Calculated properties

Formula & Symmetry & System & Functional & Remark & Result \\
\hline
Ir8Li3Si8Ta5Ti3 & R3m & - & an optimally tuned hybrid with spin-orbit coupling & - & calculated band gap 0.84 eV \\
Zr24O7N20 & P-31m & - & r2SCAN & - & calculated band gap 0.00 eV \\
O16Pb3Pt2Sn3 & P2 & - & HSEsol & - & calculated least direct gap 1.63 eV; calculated band gap with spin-orbit coupling 1.44 eV; density 9.47 g/cm³; energy above competing phases 49 meV/atom \\
Ag2HfI2Cl4 & P2/c & - & r²SCAN+rVV10 & - & magnetic moment 0.00 μB/atom \\
MgAlBO4 & P21/m & - & PBE0 & - & calculated band gap 7.75 eV \\
λ-lanthanum borate & - & - & HSE06 & - & electronic permittivity 3.40; lowest optical vibration at Γ 99 cm⁻¹; highest vibration at Γ, with the longitudinal shift 1419 cm⁻¹ \\
KO16Sc3Ta2W2 & P2/c & - & r2SCAN & - & formation energy -3.09 eV/atom \\
RaB2O4 & R-3 & (10-11) surface & r²SCAN+rVV10 & perhaps lowered by a distortion & surface energy 0.50 J/m2 \\